First-principles data

1. cesium sodium arsenide CsNa₂As (R3̄m, no. 166): HSEsol calculated lowest direct bandgap 0.659 eV, hole effective mass (harmonic mean over directions) 0.314 m0
2. Ag-In-Sn compound AgInSn (C2/m, no. 12), -2% uniaxial strain along [001]: LDA N(E) within ~0.2 eV of E_F 0.456 states/eV per atom